Simulation summary

Formula & Symmetry & Theory & Remark & Result \\
\hline
(10$\bar{1}$4)-oriented Ti$_4$ZnN$_2$ surface & R$\bar{3}$m & r²SCAN & - & γ$_{surf}$ 1.98 J/m^2 \\
BaB$_2$Se$_6$ & Cmce & G0W0 with spin-orbit coupling & - & calculated E$_{gap}$ 3.26 eV \\
ordered Mg$_{0.5}$Hg$_{0.25}$Zn$_{0.25}$S & I$\bar{4}$2m & r²SCAN & no self-trapped carrier was found & self-trapping energy of the hole polaron 0.00 eV \\
(100)-oriented AgAsSe surface & Pnma & r2SCAN+rVV10 & - & γ$_{surf}$ 0.37 J/m^2 \\